| formula | case | theory | remark | QTAIM charge of Ru at the start of migration [e] | total magnetisation at the starting point of the migration path [μ_B] | minimum Ru–neighbour separation at the beginning of the migration path [angstrom] | network deformation energy of the glass in the initial configuration of the diffusion hop [eV] |
|---|---|---|---|---|---|---|---|
| an extra Ru atom in amorphous Ta3N5 | charge 0, mean over cells | r2SCAN meta-GGA | a learned potential made the glass | 0.51 | 0.0 | 2.03 | 1.73 |